| Compound | Symmetry | Functional | Remark | Result | experimental value |
|---|---|---|---|---|---|
| MgSiF6 | R-3 | DFT-HSE06 | - | calculated minimum vertical gap between the valence and conduction bands 10.41 eV | - |
| Be2Si2Bi3P | C2 | r2SCAN+rVV10 | - | calculated minimum vertical gap between the valence and conduction bands 0.58 eV | - |
| Ho3VO6 | R-3 | DFT-HSE06 | 4f levels left out | calculated minimum vertical gap between the valence and conduction bands 3.06 eV | - |
| inverse spinel Cd2SnO4 | Imma | DFT-HSE06 | - | calculated minimum vertical gap between the valence and conduction bands 1.91 eV; calculated electronic band gap E_g with SOC included 1.88 eV; ρ 6.92 g/cc; energy above the lowest-energy combination of other phases 22 meV/atom | - |
| Sc2Se3 | Fddd | DFT-HSE06 | - | calculated minimum vertical gap between the valence and conduction bands 1.47 eV | band gap = 2.13 eV |
| ZrSnSe4 | P-3m1 | DFT-HSE06 | - | calculated minimum vertical gap between the valence and conduction bands 1.65 eV | - |
| CaSmMgNbO6 | Pc | DFT-HSE06 | 4f levels left out | calculated minimum vertical gap between the valence and conduction bands 5.41 eV | - |
| TaNbO5 | Pnma | DFT-HSE06 | - | calculated minimum vertical gap between the valence and conduction bands 3.99 eV; calculated electronic band gap E_g with SOC included 3.97 eV; ρ 4.73 g/cc; energy above the lowest-energy combination of other phases 60 meV/atom | - |
| double perovskite Ba2LuSbO6 | - | DFT-HSE06 | - | calculated minimum vertical gap between the valence and conduction bands 5.41 eV; calculated electronic band gap E_g with SOC included 5.41 eV | - |
| ordered CdTe0.25S0.75 | I-42m | DFT-HSE06 | - | calculated minimum vertical gap between the valence and conduction bands 1.82 eV | - |
| NaCdSbS3 | C2/c | DFT-HSE06 | - | calculated minimum vertical gap between the valence and conduction bands 2.61 eV; calculated electronic band gap E_g with SOC included 2.38 eV | - |
| Zn2Te3O8 | C2/c | r2SCANh | - | calculated minimum vertical gap between the valence and conduction bands 4.71 eV; ρ 5.58 g/cc; energy above the lowest-energy combination of other phases -15 meV/atom | - |
| ordered CuGaSe0.5S1.5 | C2 | DFT-r2SCAN | - | calculated minimum vertical gap between the valence and conduction bands 1.05 eV | CuGaSe0.5S1.5 (alloy, I-42d): optical gap = 2.14 eV (absorption) |
| DyAlCO | R-3m | DFT-HSE06 | 4f levels left out | calculated minimum vertical gap between the valence and conduction bands 3.56 eV; calculated electronic band gap E_g with SOC included 2.60 eV | - |
| rhombohedral BaTiO3 | - | DFT-HSE06 | - | calculated minimum vertical gap between the valence and conduction bands 4.51 eV; ρ 5.98 g/cc; energy above the lowest-energy combination of other phases -29 meV/atom | BaTiO3 (perovskite, P4mm): density = 6.02 g/cm³; BaTiO3 (tetragonal, P4mm): smallest direct gap = 3.05 eV (single crystal, 298 K, from k^2 extrapolation, optical absorption edge) |
| ordered Cs0.6Na0.4I | Immm | DFT-HSE06 | - | calculated minimum vertical gap between the valence and conduction bands 4.74 eV | - |